Within r2SCAN, trigonal MgZn3S3Se [#156] is found to have a min. optical phonon freq. at Γ (imag. as negative) of 52.70 cm⁻¹, an average κ_L at 300 K of 13.40 W m-1 K-1, a κ_L (⊥ c, 300 K) of 14.97 W m-1 K-1, a lattice contribution to the c-axis thermal conductivity at 300 K of 10.26 W m-1 K-1 and a κ_l,avg (300 K, no isotope scattering) of 13.94 W m-1 K-1.

Hf3S2Se3Te [P3m1] was studied in r2SCAN+D3(BJ), where its min. optical phonon freq. at Γ (imag. as negative) equals 17.27 cm⁻¹.

orthorhombic Ba4BiAsO8 [#65] was studied in HSE06, where its min. optical phonon freq. at Γ (imag. as negative) equals -40.93 cm⁻¹.

L12 FePd3 (+4.5% biaxial (110) strain at constant perpendicular cell length) was studied in SevenNet-l3i5 (machine-learned potential), where its min. optical phonon freq. at Γ (imag. as negative) equals 53.90 cm⁻¹.

In2GaAlN4 [P3m1] was studied in r2SCAN, where its min. optical phonon freq. at Γ (imag. as negative) equals 67.90 cm⁻¹.

CaO (ε_biax = -2% in the (110) plane) was studied in PBEsol, where its min. optical phonon freq. at Γ (imag. as negative) equals 277.3 cm⁻¹.

Within PBEsol, orthorhombic Au3In [#59] (ε_biax = -0.75% in the (001) plane) is found to have a min. optical phonon freq. at Γ (imag. as negative) of 41.74 cm⁻¹.

Within BLYP, tetragonal RbCo2P2 [#139] is found to have a min. optical phonon freq. at Γ (imag. as negative) of 69.18 cm⁻¹.

alpha-KrF2 (at a pressure of 4 GPa) was studied in rVV10, where its min. optical phonon freq. at Γ (imag. as negative) equals 190.2 cm⁻¹.

Within HISS, monoclinic Sr2TiPbO6 [#12] is found to have a min. optical phonon freq. at Γ (imag. as negative) of 74.33 cm⁻¹.

cubic TiTa2Mo [#225] was studied in optB88-vdW, where its min. optical phonon freq. at Γ (imag. as negative) equals 109.8 cm⁻¹.

trigonal AgAlS2 [#156] was studied in r2SCAN+D3(BJ), where its min. optical phonon freq. at Γ (imag. as negative) equals 39.17 cm⁻¹, its average electronic part of the relative permittivity equals 6.849, its long-wavelength index of refraction (isotropic average) equals 2.617 and its Δn (n_e − n_o) equals 0.195. When AgAlS2 (chalcopyrite, I-42d) is measured, the refractive index is 2.3.

monoclinic Hg2Zn2Se3Te [#5] was studied in MACE-MPA-0 (machine-learned potential), where its min. optical phonon freq. at Γ (imag. as negative) equals 27.30 cm⁻¹.

Within MACE-MPA-0+D3(BJ) (machine-learned potential), orthorhombic LiHfNO [#59] is found to have a min. optical phonon freq. at Γ (imag. as negative) of 96.50 cm⁻¹.

Within GAM, GaAs [I4mm] is found to have a min. optical phonon freq. at Γ (imag. as negative) of 114.6 cm⁻¹.

Al2ZrN2 [R-3m] was studied in rVV10, where its min. optical phonon freq. at Γ (imag. as negative) equals 160.1 cm⁻¹.

Within PBEsol, hexagonal FeGe [#191] is found to have a min. optical phonon freq. at Γ (imag. as negative) of 126.6 cm⁻¹.

orthorhombic Al [#63] was studied in r2SCAN, where its min. optical phonon freq. at Γ (imag. as negative) equals 158.6 cm⁻¹.

Within rVV10, monoclinic AuI [#12] is found to have a min. optical phonon freq. at Γ (imag. as negative) of 33.37 cm⁻¹.

hexagonal RbAcS2 [#194] was studied in optB86b-vdW, where its min. optical phonon freq. at Γ (imag. as negative) equals 30.48 cm⁻¹.

hexagonal HfSe [#187] (same cell size and shape as TiSe) was studied in r2SCAN, where its min. optical phonon freq. at Γ (imag. as negative) equals 264.2 cm⁻¹.

Within r2SCAN, tetragonal Mg4IrCu [#97] is found to have a min. optical phonon freq. at Γ (imag. as negative) of 88.39 cm⁻¹.

cubic YZrSn4 [#216] was studied in PET-MAD-S 1.6 (machine-learned potential), where its min. optical phonon freq. at Γ (imag. as negative) equals -84.16 cm⁻¹.

YCoGa2 [Cmcm] was studied in r2SCAN, where its min. optical phonon freq. at Γ (imag. as negative) equals 91.54 cm⁻¹.